Calculated properties

1. tetragonal Ca3Cu (#123), Sr substituting for Ca (Sr_Ca) (12-fold site), 1 in 24: HSEsol DOS near EF (about ±0.4 eV) 0.754 states/eV per atom
2. Ba2TiRuO6 (Cmmm), Cs substituting for Ba, 1 in 6: DFT (r2SCAN) a-axis length 5.670 Å, lattice constant b 5.674 Å, lattice parameter c 8.007 Å, average distance from the impurity site to the 12 nearest atoms 2.896 Å, per-atom volume change ΔV/V0 0.564 %
3. cubic V3Al2C (#213), N substituting for C (N_C), 1 in 4: DFT (r2SCAN) a-axis length 6.626 Å, average distance from the impurity site to the 6 nearest atoms 2.045 Å, per-atom volume change ΔV/V0 -0.598 %
4. Zr3Ni4Si2Ge2 (Cm): DFT-PBEsol DOS near EF (about ±0.4 eV) 0.426 states/eV per atom, energy relative to the composition-weighted average of Zr3Ni4Ge4 and Zr3Ni4Si4 in their Immm forms 0.181 meV/atom
5. tetragonal ZrTiCu2Si4 (#99), neutral vacant Si site (Va_Si) (next to 4 Si, 2 Ti and 2 Zr), 32-atom cell: MS-B86bl DOS near EF (about ±0.4 eV) 0.426 states/eV per atom
6. monoclinic Ru3Cu8 (#12), Mn substituting for Ru (Mn_Ru) (next to 11 Cu and 1 Ru), 1 in 9: DFT (r2SCAN) DOS near EF (about ±0.4 eV) 0.760 states/eV per atom, spin polarization P close to the Fermi level 5.92 %, total spin moment ms of the cell 5.754 Bohr magnetons, maximum local spin moment 3.913 Bohr magnetons
7. In4Ga3P6As (Cm), neutral P vacancy (site 3 of 6), 42-atom cell, from the pure elements: PET-OMat-S (machine-learned potential) (remark: doubtful) ΔEf 2.89 eV
8. tetragonal Sr2OPo (#129): hybrid DFT (HSE06) calculated min. direct gap 2.635 eV, hole effective mass (harmonic mean over directions) 0.434 m_e